| Compound | Symmetry | System | Functional | Remark | Work function [eV] |
|---|---|---|---|---|---|
| trigonal In3Pd2 | P-3m1 | (0001) facet, 16.9-Å-thick slab | LDA | - | 4.4 |
| rhombohedral BiSbSTe2 | R3m | isolated sheet, 3 monolayers | PBE+D3(BJ) | doubtful | 4.0 |
| orthorhombic Mo3TiCN | Imm2 | (1 0 0) facet, 8.5-Å-thick slab | GGA-PBE | - | 3.9 |
| tetragonal Au2Ti | I4/mmm | (1 1 0) facet, 12.1-Å-thick slab | GGA-PBEsol | - | 4.8 |
| rhombohedral GaAuMg2Li4 | R3m | (11-20) facet, 6.9-Å-thick slab | GGA-PBE | - | 3.7 |
| trigonal Pd2TiTe4Se2 | P3m1 | isolated sheet, 1 monolayer | PBE+D3(BJ) | doubtful | 5.4 |
| Al2NiRu | - | (110)-cut slab, ≈10 Å thick, Al → Co substitution at the outermost Al sites | r²SCAN | doubtful | 4.9 |
| tetragonal IrLaSi3 | I4mm | (1 0 0) facet, 8.6-Å-thick slab | RPBE | - | 4.0 |